We ran PET-OMat-S (machine-learned potential) on Pt3FePd4 in I4/mmm, tetragonal and found that its arithmetic mean of the Voigt and Reuss shear moduli is 58.12 GPa, its modulus of elasticity (Hill average) is 155.9 GPa, its c11 is 265.7 GPa, its c12 is 92.96 GPa, its c13 is 137.1 GPa and its c33 is 209.2 GPa. When LuB3O6 in C2, monoclinic is calculated with MACE-MPA-0 (machine-learned potential), the arithmetic mean of the Voigt and Reuss shear moduli is 23.60 GPa and the modulus of elasticity (Hill average) is 64.97 GPa. When HgSr in Pm-3m, cubic is calculated with SevenNet-l3i5 (machine-learned potential), the arithmetic mean of the Voigt and Reuss shear moduli is 15.26 GPa, the modulus of elasticity (Hill average) is 38.88 GPa, the c11 is 47.97 GPa, the c12 is 19.05 GPa, the c44 is 15.81 GPa and the Poisson's ratio from the Hill-averaged bulk and shear moduli is 0.274. We ran PET-OMAD-S (machine-learned potential) on cubic SrZrO3 in Pm-3m and found that its arithmetic mean of the Voigt and Reuss shear moduli is 89.02 GPa, its modulus of elasticity (Hill average) is 224.6 GPa, its c11 is 327.9 GPa, its c12 is 71.79 GPa, its c44 is 69.55 GPa and its Poisson's ratio from the Hill-averaged bulk and shear moduli is 0.262. When SrZrO3 (Pnma) is measured, the Poisson's ratio is 0.25. When SrZrO3 (perovskite, Pnma) is measured, the Young's modulus is 170 GPa.